DFT results

[DFT-PBEsol] TiCr2N2H in #164: V/N = 7.9 Å³ per atom
[DFT-r2SCAN] Ca4NaCsSiAs2 in #10: magnetization M = 0.00 μ_B/atom
[r2SCAN+rVV10] Hg3MgS4 in #121: magnetization M = 0.00 μ_B/atom
[r2SCAN+rVV10] Hf6Be2PbSi4Te2 in Cmmm: V/N = 18.4 Å³ per atom